First-principles data

Q: What does DFT-HSE06 give for orthorhombic Zn2PI (Pna21)?
A: The calculated energy band gap is 3.0 eV.

Task: estimate the GW (G₀W₀@r2SCAN) result for kyanite (Al2SiO5) (P-1).
Answer: calculated energy band gap 9.3 eV
Experimentally, it has a band gap of 9.4 eV (kyanite, 300 K, normal-incidence specular reflectance).